{"formula": "ordered CuAlSe1.5S0.5", "sg": "C2", "case": "(001) slab, outermost layer Cu, subsurface Se, from the bulk band edges", "xc": "DFT-r2SCAN", "ionization potential (IP) [eV]": 5.2}
{"formula": "MgCa4Se5", "sg": "R-3m", "case": "(10-110) slab, outermost layer MgCa4Se5, subsurface MgCa4Se5, from the bulk band edges", "xc": "r2SCAN+rVV10", "ionization potential (IP) [eV]": 4.9}
{"formula": "Be3ZnTe4", "sg": "P-43m", "case": "(210) slab, outermost layer half a plane of Be, subsurface Te, from the bulk band edges", "xc": "DFT-r2SCAN", "ionization potential (IP) [eV]": 5.5}
{"formula": "GaCd2AgSe4", "sg": "I-42m", "case": "(110) slab, outermost layer Se, subsurface 2 Cd, from the bulk band edges", "xc": "DFT-HSE06", "ionization potential (IP) [eV]": 6.2}
{"formula": "tristrontium tungstate", "sg": "P21/c", "case": "(10-1) slab, outermost layer O, subsurface O, O and Sr, from the bulk band edges", "xc": "DFT-r2SCAN", "ionization potential (IP) [eV]": 5.9}
{"formula": "Lu2Si2O7", "sg": "C2/m", "case": "(110) surface, ending in 2 O over Lu, from the bulk band edges", "xc": "DFT-HSE06", "ionization potential (IP) [eV]": 8.2}
{"formula": "MgSeO3·2H2O", "sg": "P21/c", "case": "(001) slab, outermost layer O, subsurface OH, from the bulk band edges", "xc": "DFT-HSE06", "ionization potential (IP) [eV]": 8.1}
{"formula": "inverse trirutile WCr2O6", "case": "(110) slab, outermost layer O (out of 3 O), subsurface 2 O (out of 3 O) and Cr4W2O6, from the bulk band edges", "xc": "r2SCAN+U", "ionization potential (IP) [eV]": 7.1}
{"formula": "Cu2CdSiTe2S2", "sg": "C2", "case": "(110) surface, ending in half a plane of Te over Cd, from the bulk band edges", "xc": "DFT-HSE06", "ionization potential (IP) [eV]": 5.5}
{"formula": "Ba3O2S", "sg": "P-3m1", "case": "(10-11) slab, outermost layer half a plane of Ba, subsurface O, Ba and S, from the bulk band edges", "xc": "DFT-r2SCAN", "ionization potential (IP) [eV]": 3.5}
{"formula": "Ta2SrBaO7", "sg": "Immm", "case": "(100) slab, outermost layer Ta2SrBaO7, subsurface Ta2SrBaO7, from the bulk band edges", "xc": "DFT-r2SCAN", "ionization potential (IP) [eV]": 5.5}
{"formula": "La2Ca3Si4", "sg": "P21/c", "case": "(11-1) slab, outermost layer half a plane of Ca, subsurface La, from the bulk band edges", "xc": "DFT-HSE06", "ionization potential (IP) [eV]": 2.3}
{"formula": "PdSiSe3", "sg": "C2/m", "case": "(100) slab, outermost layer Se, subsurface Se and Pd, from the bulk band edges", "xc": "DFT-HSE06", "ionization potential (IP) [eV]": 6.2}
{"formula": "magnesium nitrate", "sg": "Pa-3", "case": "(100) slab, outermost layer half a plane of Mg, subsurface O, from the bulk band edges", "xc": "DFT-HSE06", "ionization potential (IP) [eV]": 9.4}
{"formula": "Ta3BiO9", "sg": "P21/m", "case": "(10-2) slab, outermost layer 2 O, subsurface 2 O and O, from the bulk band edges", "xc": "DFT-r2SCAN", "ionization potential (IP) [eV]": 7.4}
{"formula": "Rb4P21I", "sg": "Cmcm", "case": "(001) slab, outermost layer half a plane of Rb, subsurface 2 P, from the bulk band edges", "xc": "r2SCAN+rVV10", "ionization potential (IP) [eV]": 4.5}
{"formula": "Ba6ZrO8", "sg": "Fm-3m", "case": "(110) surface, ending in half a plane of Ba over 2 O, from the bulk band edges", "xc": "DFT-HSE06", "ionization potential (IP) [eV]": 3.6}
{"formula": "MgSnB2O6", "sg": "R-3", "case": "(0001) slab, outermost layer half a plane of Mg, subsurface BO3, from the bulk band edges", "xc": "DFT-HSE06", "ionization potential (IP) [eV]": 6.9}
{"formula": "AuLaSrTe2S", "sg": "Cmcm", "case": "(130) slab, outermost layer Au, subsurface S, from the bulk band edges", "xc": "r2SCAN+rVV10", "ionization potential (IP) [eV]": 4.5}
{"formula": "C6H18N2O6S2Zn", "sg": "C2/c", "case": "(110) slab, outermost layer H, subsurface C, O (out of HO), H (out of HO), Zn and S, from the bulk band edges", "xc": "r2SCAN+rVV10", "ionization potential (IP) [eV]": 6.4}
{"formula": "SbS2", "sg": "C2/m", "case": "(001) slab, outermost layer Sb, subsurface S, from the bulk band edges", "xc": "DFT-HSE06", "ionization potential (IP) [eV]": 5.1}
{"formula": "Rb2VO8P2", "sg": "P212121", "case": "(001) slab, outermost layer O, subsurface O and O, from the bulk band edges", "xc": "r2SCAN+U", "ionization potential (IP) [eV]": 5.5}
{"formula": "PdSe2O6", "sg": "P21/c", "case": "(010) slab, outermost layer O, subsurface O, Se, O and Pd, from the bulk band edges", "xc": "DFT-r2SCAN", "ionization potential (IP) [eV]": 9.3}
{"formula": "ordered CuGaSe0.5S1.5", "sg": "C2", "case": "(20-1) slab, outermost layer Cu, subsurface S, from the bulk band edges", "xc": "DFT-r2SCAN", "ionization potential (IP) [eV]": 5.2}
{"formula": "CuAg2AsS4", "sg": "I-4", "case": "(110) slab, outermost layer S, subsurface AgAs, from the bulk band edges", "xc": "DFT-r2SCAN", "ionization potential (IP) [eV]": 6.0}
{"formula": "Ag2CdSnTe4", "sg": "I-42m", "case": "(110) surface, ending in Ag2Te2 over CdSnTe2, from the bulk band edges", "xc": "DFT-HSE06", "ionization potential (IP) [eV]": 5.8}
{"formula": "MnSeO4·5H2O", "sg": "P-1", "case": "(011) slab, outermost layer O (out of OH), subsurface half a plane of H, H (out of OH) and H, from the bulk band edges", "xc": "DFT-HSE06", "ionization potential (IP) [eV]": 6.8}
{"formula": "MgRuO4", "sg": "P2/c", "case": "(001) surface, ending in half a plane of O over half a plane of O, O, MgRu, O, O, O and O, from the bulk band edges", "xc": "DFT-r2SCAN", "ionization potential (IP) [eV]": 6.3}
{"formula": "RuCaBa3O6", "sg": "R-3c", "case": "(10-11) slab, outermost layer O, subsurface BaCa, from the bulk band edges", "xc": "DFT-HSE06", "ionization potential (IP) [eV]": 2.8}
{"formula": "strontium monofluorophosphate", "sg": "P21/c", "case": "(102) slab, outermost layer F (out of SrPO2F), subsurface SrPO2 (out of SrPO2F) and O, from the bulk band edges", "xc": "DFT-HSE06", "ionization potential (IP) [eV]": 8.1}
{"formula": "Sn4MnTe5", "sg": "I4", "case": "(130) slab, outermost layer Te, subsurface MnSn4Te3, from the bulk band edges", "xc": "r2SCAN+rVV10", "ionization potential (IP) [eV]": 4.1}
{"formula": "silicon pyrophosphate", "sg": "P63/m", "case": "(10-10) slab, outermost layer 2 O (out of P2O3), subsurface P2O (out of P2O3) and 2 O, from the bulk band edges", "xc": "DFT-HSE06", "ionization potential (IP) [eV]": 12.8}